Mg$_{8}$PSe$_{7}$ (Imma, No. 74), middle impurity pair / DFT (r2SCAN) / net μ$_{spin}$ per cell 2 μ_B / maximum local spin moment 0.488 μ_B / pair association energy (negative favors association) -0.034 eV
orthorhombic perovskite BaTiO$_{3}$, $\mathrm{Na_{Ti}}$ center, 1 of 8 replaced / DFT-PBEsol (remark: doubtful) / energy of substitution 10.38 eV